Computed values

At the r2SCAN+D3(BJ) level, C7H6N4Te (space group P-1) (remark: doubtful: the cell isn't fully relaxed) shows a formation energy of 0.13 eV/atom.